Li4Mo3O8 (C2); PBEsol+DMFT at 600 K; magnetic-ion PDOS normalized to the total DOS at the poorer DMFT gap edge (0 when the gap is absent or determined by a wide band) 0.00 %
RuSi₂ (#64); r2SCAN meta-GGA; formation enthalpy -0.56 eV per atom [expt.: RuSi2 (phase not stated): formation enthalpy = -16 kcal/mol (298 K)]
Fe₅Al₄Si (#123); r2SCAN meta-GGA; volume per atom 11.9 Å^3/atom
Ca₄CdS₅ (#160); HSE06 hybrid DFT; computed band gap Eg 3.02 eV
Hg4SeS3 (Pmn21), (120) surface; r²SCAN+rVV10 (remark: perhaps lowered by a distortion); surface energy per unit area 0.28 J/m2
ilmenite-type LiAsO3 (R-3); diffusion Monte Carlo on cohesion (with LDA's fixed nodes, against r²SCAN); cohesive energy correction ΔE_coh from diffusion quantum Monte Carlo 0.06 eV per atom
Co (#229); r2SCAN meta-GGA; bulk modulus 209 GPa [expt.: Co (P63/mmc): bulk modulus = 185 GPa (compressibility)]
Ga₄GeO₇ (#31); r2SCAN meta-GGA; net magnetic moment μ 0.00 μ_B/atom
CuZn₂GaTe₄ (#121); r²SCAN+rVV10; bulk modulus 55 GPa
Fe₃O₂(BO₃) ludwigite (#55); r²SCAN+U; formation enthalpy -1.91 eV per atom
Sb₂OSe₂ (#12); HSE06 hybrid DFT; computed Eg^dir 1.54 eV
Nd₂PdAu₂(100) (#12); r2SCAN meta-GGA; vacuum work function 3.49 eV
Ag₂HgSnTeSe₃ (#8); optB86b-vdW; volume per atom 29.4 Å^3/atom
zinc-blende GaP (F-43m); r2SCAN meta-GGA; crystallographic density Dx 4.13 g/cc; decomposition energy ΔEd (compound minus competing phases) -459 meV/atom; energy of cohesion 3.64 eV per atom [expt.: density = 4.1 g/cm³, cohesive energy = 3.677 eV per atom (sphalerite, atomization enthalpy at 298 K, emf)]
Sc3ZnC (Pm-3m); r2SCAN meta-GGA; crystallographic density Dx 3.89 g/cc; decomposition energy ΔEd (compound minus competing phases) 9 meV/atom; energy of cohesion 4.75 eV per atom; electronic density of states at the Fermi level N(EF) 0.59 per eV per atom
Ba2ZnSe3 (Pnma); r²SCAN+rVV10; shear modulus of elasticity 24 GPa; modulus of elasticity in tension 61.2 GPa
SrCa(O2)2 (P4/mmm); r2SCAN meta-GGA; volume per atom 13.0 Å^3/atom
CaNi₂Zn₃(101̄0) (#191), no spin; r2SCAN meta-GGA; vacuum work function 3.90 eV
Ta₅Mn₄Ru(111) (#123), no spin; r2SCAN meta-GGA; surface energy per unit area 3.21 J/m2
As₂S₅ (#2); diffusion Monte Carlo on cohesion (with LDA's fixed nodes); atomisation energy per atom calculated with diffusion QMC 2.89 eV per atom
FePt₆Zn(111) (#123); r2SCAN meta-GGA; surface energy per unit area 1.93 J/m2
Cs₂HgSnSe₄ (#121); r2SCAN meta-GGA; bulk modulus 20 GPa
AlPS4 (P-42c); the RPA on formation and cohesion (on r²SCAN's orbitals); E_coh (RPA) 3.64 eV per atom; RPA energy of formation ΔEf -0.73 eV per atom
ordered BeTe₀.₅Se₀.₅ (#115); r²SCAN+rVV10; net magnetic moment μ 0.00 μ_B/atom